Relaxed structures from a DFT study of interstitial Cu at the P core of the Lomer edge dislocation in InP (F-43m)

They can include metastable forms and reference structures, such as a clean host or a free molecule. Learned potentials proposed many of the starting structures, and made any amorphous part.

The defect in the dipole's cell (CuIn280P280, charge -1), relaxed in r2SCAN:
561
Lattice="20.6708 -20.9767 -2.0937 20.6722 20.9767 2.0832 0 0 16.707" pbc="T T T"
P 31.694 -5.229 -0.058
In 20.723 -18.753 -0.002
P 22.876 -17.252 -0.004
P 18.762 -17.181 -0.004
In 21.269 -12.765 -0.005
In 25.397 -12.805 -0.004
In 17.208 -12.645 -0.005
In 13.131 -12.449 -0.006
P 27.551 -11.355 -0.005
P 23.352 -11.258 -0.005
P 19.283 -11.201 -0.005
P 11.022 -11.095 -0.004
P 15.231 -11.097 -0.005
In 8.951 -6.917 -0.003
In 13.093 -6.917 -0.004
In 17.188 -6.833 -0.004
In 21.199 -6.741 -0.005
In 25.362 -6.732 -0.005
In 29.566 -6.72 -0.011
In 33.822 -6.721 -0.012
P 11.022 -5.535 -0.002
P 6.934 -5.434 -0.002
P 15.11 -5.434 -0.003
P 19.122 -5.228 -0.004
P 23.231 -5.226 -0.004
P 27.415 -5.183 -0.005
P 35.972 -5.183 -0.007
In 9.654 -1.226 -0.002
In 12.39 -1.227 -0.001
In 1.592 -0.762 0
In 5.736 -0.846 0
In 16.308 -0.845 -0.003
In 20.453 -0.762 -0.004
In 24.639 -0.727 -0.005
In 38.749 -0.727 -0.009
In 28.8 -0.579 -0.015
In 34.59 -0.577 -0.016
In 31.695 -2.277 0.916
P 20.252 -20.199 2.084
In 23.131 -15.78 2.086
In 19.017 -15.724 2.088
P 25.284 -14.311 2.086
P 21.124 -14.238 2.085
P 17.117 -14.078 2.084
In 19.296 -9.754 2.084
In 23.367 -9.755 2.084
In 27.543 -9.813 2.092
In 11.022 -9.691 2.084
In 15.217 -9.693 2.083
P 8.922 -8.323 2.086
P 13.122 -8.323 2.085
P 17.271 -8.254 2.085
P 25.452 -8.258 2.083
P 21.312 -8.22 2.084
P 29.606 -8.24 2.104
Cu 31.693 -4.767 2.083
In 11.022 -4.127 2.086
In 7.069 -4.018 2.087
In 14.976 -4.018 2.086
In 18.883 -3.765 2.084
In 22.984 -3.736 2.082
In 27.22 -3.654 2.082
In 36.169 -3.655 2.08
P 9.074 -2.576 2.087
P 12.97 -2.577 2.088
P 5.266 -2.277 2.089
P 16.778 -2.277 2.085
P 20.856 -2.214 2.084
P 24.996 -2.2 2.078
P 38.392 -2.2 2.074
P 29.181 -2.003 2.075
P 34.209 -2.001 2.073
In 8.512 2.01 2.09
In 13.533 2.01 2.088
In 4.225 2.186 2.091
In 17.82 2.186 2.086
In 21.994 2.223 2.086
In 26.065 2.292 2.09
In 37.323 2.293 2.087
In 29.924 2.751 2.07
In 33.465 2.751 2.069
P 11.023 3.21 2.09
P 6.469 3.615 2.09
P 15.576 3.614 2.088
P 19.84 3.724 2.086
P 23.954 3.795 2.084
P 27.815 4.072 2.079
P 35.574 4.073 2.077
P 31.694 4.474 2.077
In 8.945 8.01 2.09
In 13.101 8.01 2.089
In 17.319 8.172 2.087
In 21.448 8.211 2.084
In 25.509 8.331 2.081
In 29.585 8.527 2.079
P 11.023 9.601 2.091
P 15.165 9.621 2.087
P 19.365 9.718 2.085
P 23.434 9.775 2.082
P 27.485 9.879 2.081
In 25.529 14.144 2.081
In 17.355 14.244 2.086
In 21.517 14.235 2.083
P 23.594 15.749 2.084
P 19.486 15.751 2.086
In 20.713 -18.757 4.174
P 22.869 -17.255 4.174
P 18.753 -17.186 4.178
In 21.269 -12.764 4.174
In 25.395 -12.807 4.177
In 17.207 -12.645 4.172
In 13.131 -12.446 4.171
P 27.549 -11.36 4.183
P 23.352 -11.258 4.173
P 19.282 -11.201 4.173
P 11.022 -11.093 4.173
P 15.231 -11.096 4.172
In 8.951 -6.917 4.174
In 13.093 -6.916 4.173
In 17.188 -6.832 4.173
In 21.201 -6.74 4.172
In 25.364 -6.733 4.17
In 29.591 -6.689 4.208
In 33.797 -6.689 4.207
P 11.022 -5.535 4.174
P 6.934 -5.434 4.175
P 15.111 -5.434 4.174
P 19.124 -5.227 4.172
P 23.234 -5.226 4.169
P 27.421 -5.187 4.165
P 31.694 -5.168 4.229
P 35.967 -5.187 4.163
In 9.654 -1.226 4.176
In 12.391 -1.226 4.177
In 1.583 -0.761 4.178
In 5.732 -0.845 4.178
In 16.312 -0.845 4.175
In 20.462 -0.762 4.174
In 24.664 -0.728 4.167
In 38.724 -0.728 4.163
In 28.881 -0.602 4.166
In 34.508 -0.601 4.165
P 7.941 0.619 4.178
P 14.103 0.62 4.176
P 3.766 0.742 4.178
P 18.278 0.742 4.174
P 22.464 0.777 4.172
P 26.637 0.879 4.183
P 36.752 0.88 4.18
P 30.575 1.374 4.166
P 32.814 1.374 4.166
In 11.023 4.807 4.179
In 6.659 5.106 4.18
In 15.387 5.106 4.177
In 19.586 5.196 4.176
In 23.7 5.252 4.176
In 27.699 5.506 4.168
In 35.69 5.506 4.166
In 31.694 5.825 4.166
P 8.923 6.444 4.18
P 13.123 6.444 4.179
P 17.432 6.665 4.177
P 21.593 6.738 4.174
P 25.599 6.898 4.17
P 29.59 7.138 4.168
P 33.799 7.138 4.167
In 11.023 11.162 4.184
In 15.174 11.164 4.184
In 19.35 11.221 4.174
In 23.421 11.222 4.171
In 27.499 11.283 4.169
P 13.11 12.737 4.197
P 17.265 12.718 4.174
P 25.446 12.723 4.17
P 21.404 12.757 4.172
In 19.732 17.24 4.172
In 23.834 17.212 4.172
P 21.861 18.763 4.172
In 27.27 -3.664 6.244
In 36.118 -3.664 6.242
In 31.694 -3.498 6.212
P 38.34 -2.203 6.249
P 29.354 -2.098 6.233
P 34.034 -2.098 6.231
In 29.919 2.76 6.248
In 33.47 2.76 6.248
P 20.23 -20.206 6.259
In 23.128 -15.782 6.263
In 19.015 -15.726 6.264
P 25.283 -14.313 6.266
P 21.122 -14.238 6.262
P 17.117 -14.077 6.261
In 19.297 -9.753 6.261
In 23.367 -9.754 6.26
In 27.541 -9.813 6.276
In 11.022 -9.689 6.261
In 15.218 -9.691 6.26
P 8.922 -8.321 6.263
P 13.122 -8.321 6.262
P 17.272 -8.253 6.262
P 25.453 -8.256 6.26
P 21.313 -8.218 6.261
P 29.607 -8.241 6.292
In 11.022 -4.127 6.263
In 7.063 -4.016 6.264
In 14.981 -4.016 6.263
In 18.899 -3.763 6.26
In 23.019 -3.737 6.256
P 9.072 -2.577 6.263
P 12.973 -2.578 6.264
P 5.256 -2.279 6.265
P 16.788 -2.278 6.261
P 20.88 -2.218 6.259
P 25.047 -2.203 6.253
In 8.509 2.009 6.267
In 13.536 2.009 6.265
In 4.219 2.184 6.268
In 17.826 2.184 6.264
In 22.003 2.219 6.262
In 26.075 2.28 6.271
In 37.314 2.281 6.268
P 11.023 3.209 6.267
P 6.465 3.613 6.268
P 15.58 3.613 6.266
P 19.847 3.721 6.263
P 23.964 3.79 6.266
P 27.81 4.076 6.259
P 35.578 4.077 6.258
P 31.694 4.476 6.257
In 8.946 8.008 6.272
In 13.1 8.008 6.271
In 17.321 8.169 6.268
In 21.448 8.212 6.262
In 25.51 8.331 6.258
In 29.586 8.53 6.256
P 11.023 9.599 6.275
P 15.167 9.617 6.274
P 19.365 9.719 6.263
P 23.434 9.776 6.26
P 27.485 9.881 6.258
In 25.528 14.145 6.259
In 17.353 14.243 6.261
In 21.515 14.237 6.261
P 23.593 15.749 6.26
P 19.482 15.751 6.258
In 20.705 -18.761 8.347
P 22.862 -17.26 8.348
P 18.738 -17.198 8.344
In 21.271 -12.762 8.348
In 17.207 -12.642 8.349
In 13.131 -12.443 8.349
P 23.354 -11.256 8.349
P 19.284 -11.2 8.349
P 15.232 -11.093 8.349
In 17.191 -6.83 8.35
In 21.206 -6.738 8.348
In 25.366 -6.731 8.345
P 19.128 -5.226 8.349
P 23.241 -5.222 8.347
P 27.42 -5.171 8.343
P 35.967 -5.171 8.341
P 31.694 -5.041 8.339
In 20.478 -0.765 8.348
In 24.692 -0.734 8.343
In 28.972 -0.651 8.334
In 34.416 -0.65 8.332
In 38.696 -0.733 8.339
P 18.29 0.737 8.35
P 22.485 0.771 8.347
P 26.696 0.839 8.342
P 36.692 0.84 8.338
P 30.577 1.38 8.341
P 32.812 1.381 8.341
In 27.7 5.511 8.345
In 35.688 5.511 8.344
In 31.694 5.828 8.345
P 25.599 6.9 8.347
P 29.591 7.142 8.346
P 33.798 7.142 8.345
In 23.42 11.224 8.348
In 27.498 11.285 8.346
P 25.445 12.724 8.347
P 21.403 12.758 8.349
In 19.697 17.24 8.345
In 23.818 17.213 8.348
P 21.836 18.758 8.347
In 25.397 -12.805 8.355
P 27.553 -11.356 8.364
P 11.022 -11.09 8.35
In 8.95 -6.916 8.352
In 13.094 -6.915 8.35
In 29.593 -6.647 8.352
In 33.795 -6.648 8.351
P 11.022 -5.535 8.351
P 6.932 -5.433 8.352
P 15.112 -5.434 8.351
In 9.653 -1.226 8.351
In 12.392 -1.226 8.352
In 1.566 -0.765 8.353
In 5.724 -0.846 8.353
In 16.32 -0.846 8.35
P 7.936 0.616 8.353
P 14.108 0.616 8.352
P 3.755 0.737 8.354
In 11.023 4.804 8.357
In 6.657 5.104 8.357
In 15.389 5.104 8.355
In 19.589 5.194 8.353
In 23.702 5.251 8.352
P 8.922 6.441 8.36
P 13.123 6.441 8.359
P 17.434 6.663 8.357
P 21.595 6.738 8.351
In 11.023 11.16 8.368
In 15.176 11.163 8.368
In 19.349 11.222 8.351
P 13.11 12.735 8.384
P 17.264 12.72 8.352
P 20.239 -20.203 10.437
In 23.126 -15.785 10.435
In 19.016 -15.725 10.426
P 25.281 -14.318 10.437
P 21.122 -14.238 10.433
P 17.117 -14.078 10.435
In 19.299 -9.752 10.437
In 23.37 -9.754 10.436
In 27.558 -9.788 10.443
In 11.022 -9.688 10.44
In 15.219 -9.691 10.438
P 8.922 -8.321 10.44
P 13.122 -8.321 10.439
P 17.274 -8.252 10.438
P 25.456 -8.252 10.435
P 21.317 -8.217 10.437
In 11.022 -4.127 10.44
In 7.063 -4.016 10.44
In 14.982 -4.016 10.439
In 18.9 -3.763 10.438
In 23.021 -3.737 10.437
In 27.269 -3.66 10.435
In 36.119 -3.661 10.433
P 9.072 -2.577 10.44
P 12.973 -2.578 10.44
P 5.255 -2.279 10.442
P 16.789 -2.279 10.439
P 20.882 -2.219 10.438
P 25.048 -2.203 10.436
P 38.339 -2.202 10.432
P 29.363 -2.108 10.43
P 34.025 -2.108 10.429
In 8.506 2.006 10.442
In 13.539 2.006 10.44
In 4.214 2.181 10.442
In 17.831 2.181 10.438
In 22.012 2.215 10.435
In 26.094 2.262 10.425
In 37.294 2.262 10.422
In 29.919 2.756 10.436
In 33.47 2.756 10.435
P 11.022 3.204 10.442
P 6.461 3.609 10.443
P 15.584 3.609 10.441
P 19.854 3.717 10.438
P 23.978 3.779 10.432
P 27.812 4.074 10.431
P 35.576 4.075 10.43
P 31.694 4.473 10.431
In 8.946 8.008 10.449
In 13.099 8.008 10.448
In 17.319 8.171 10.446
In 21.446 8.214 10.437
In 25.509 8.334 10.434
In 29.586 8.534 10.433
P 19.363 9.72 10.439
P 23.433 9.777 10.436
P 27.485 9.883 10.435
In 25.526 14.146 10.435
In 17.351 14.245 10.436
In 21.511 14.239 10.437
P 19.476 15.754 10.436
P 23.589 15.75 10.437
P 29.629 -8.19 10.453
In 31.694 -3.52 10.457
P 11.023 9.6 10.456
P 15.164 9.62 10.456
In 20.72 -18.756 12.522
P 22.873 -17.255 12.525
P 18.763 -17.18 12.516
In 21.269 -12.765 12.523
In 25.395 -12.807 12.521
In 17.208 -12.645 12.524
In 13.131 -12.447 12.526
P 27.551 -11.36 12.517
P 23.352 -11.258 12.524
P 19.283 -11.201 12.524
P 11.022 -11.094 12.527
P 15.232 -11.096 12.525
In 8.951 -6.916 12.529
In 13.094 -6.915 12.527
In 17.19 -6.831 12.527
In 21.204 -6.739 12.525
In 25.363 -6.735 12.526
In 29.601 -6.627 12.547
In 33.787 -6.627 12.545
P 11.022 -5.535 12.528
P 6.932 -5.434 12.528
P 15.112 -5.434 12.527
P 19.126 -5.227 12.526
P 23.238 -5.223 12.526
P 27.413 -5.174 12.525
P 35.974 -5.174 12.524
In 9.653 -1.226 12.528
In 12.391 -1.226 12.529
In 1.573 -0.764 12.531
In 5.727 -0.846 12.53
In 16.317 -0.846 12.527
In 20.472 -0.764 12.526
In 24.68 -0.732 12.526
In 38.709 -0.732 12.522
In 28.933 -0.638 12.513
In 34.455 -0.638 12.511
P 7.938 0.617 12.531
P 14.106 0.617 12.529
P 3.759 0.738 12.531
P 18.286 0.738 12.527
P 22.477 0.773 12.525
P 26.674 0.852 12.516
P 36.714 0.853 12.512
P 30.576 1.373 12.522
P 32.813 1.373 12.521
In 11.023 4.8 12.53
In 6.657 5.101 12.531
In 15.389 5.101 12.528
In 19.59 5.192 12.524
In 23.701 5.251 12.514
In 27.7 5.509 12.519
In 35.688 5.51 12.518
In 31.694 5.826 12.519
P 8.922 6.436 12.533
P 13.123 6.436 12.532
P 17.436 6.658 12.528
P 21.594 6.738 12.522
P 25.6 6.899 12.521
P 29.591 7.14 12.52
P 33.798 7.141 12.519
In 11.023 11.178 12.538
In 15.159 11.189 12.535
In 19.346 11.222 12.526
In 23.418 11.225 12.524
In 27.497 11.285 12.524
P 17.261 12.724 12.526
P 25.443 12.724 12.524
P 13.088 12.787 12.545
P 21.4 12.759 12.525
In 19.696 17.24 12.526
In 23.817 17.214 12.525
P 21.834 18.758 12.526
P 31.694 -5 12.601
P 20.265 -20.195 14.614
In 23.132 -15.78 14.613
In 19.018 -15.724 14.611
P 25.285 -14.311 14.613
P 21.125 -14.238 14.612
P 17.118 -14.078 14.613
In 19.296 -9.755 14.613
In 23.366 -9.756 14.613
In 27.539 -9.815 14.603
In 11.022 -9.691 14.615
In 15.218 -9.693 14.614
P 8.922 -8.323 14.616
P 13.122 -8.323 14.615
P 17.271 -8.254 14.614
P 25.451 -8.258 14.613
P 21.312 -8.22 14.613
P 29.604 -8.243 14.594
In 11.022 -4.127 14.617
In 7.065 -4.017 14.617
In 14.979 -4.017 14.616
In 18.892 -3.764 14.615
In 23.004 -3.738 14.616
In 27.24 -3.662 14.614
In 36.147 -3.662 14.612
P 9.073 -2.577 14.617
P 12.972 -2.577 14.617
P 5.26 -2.278 14.62
P 16.784 -2.277 14.616
P 20.87 -2.217 14.616
P 25.024 -2.2 14.618
P 38.364 -2.199 14.614
P 29.283 -2.069 14.615
P 34.104 -2.069 14.614
In 8.51 2.008 14.619
In 13.534 2.008 14.617
In 4.223 2.184 14.618
In 17.823 2.184 14.614
In 21.997 2.22 14.61
In 26.063 2.294 14.585
In 37.326 2.295 14.581
In 29.921 2.753 14.618
In 33.468 2.754 14.617
P 11.023 3.207 14.62
P 6.467 3.611 14.62
P 15.578 3.611 14.618
P 19.843 3.721 14.614
P 23.954 3.796 14.604
P 27.813 4.074 14.605
P 35.576 4.075 14.604
P 31.694 4.473 14.605
In 8.946 8.007 14.618
In 13.099 8.006 14.617
In 17.321 8.169 14.612
In 21.448 8.211 14.611
In 25.509 8.331 14.61
In 29.585 8.529 14.61
P 11.023 9.599 14.616
P 15.165 9.617 14.609
P 19.365 9.718 14.614
P 23.433 9.776 14.611
P 27.485 9.88 14.611
In 25.526 14.146 14.612
In 17.354 14.241 14.617
In 21.513 14.238 14.614
P 23.59 15.75 14.614
P 19.478 15.753 14.616
In 31.693 -3.387 14.732
P 7.943 0.62 16.708
P 14.101 0.62 16.706
P 3.772 0.742 16.708
P 18.273 0.742 16.704
P 22.451 0.782 16.702
P 26.597 0.9 16.682
P 36.792 0.901 16.678
P 30.572 1.358 16.694
P 32.818 1.358 16.694
In 11.023 4.805 16.707
In 6.659 5.105 16.708
In 15.387 5.105 16.705
In 19.585 5.196 16.703
In 23.699 5.252 16.699
In 27.697 5.505 16.697
In 35.692 5.505 16.695
In 31.694 5.823 16.695
P 8.923 6.443 16.708
P 13.122 6.443 16.707
P 17.431 6.665 16.704
P 21.592 6.739 16.701
P 25.598 6.898 16.699
P 29.589 7.136 16.697
P 33.799 7.136 16.696
In 11.023 11.161 16.706
In 15.178 11.161 16.695
In 19.351 11.22 16.703
In 23.421 11.222 16.7
In 27.499 11.283 16.699
P 13.112 12.734 16.686
P 17.266 12.719 16.704
P 25.445 12.723 16.7
P 21.404 12.757 16.701
In 19.712 17.239 16.706
In 23.824 17.212 16.703
P 21.846 18.76 16.704
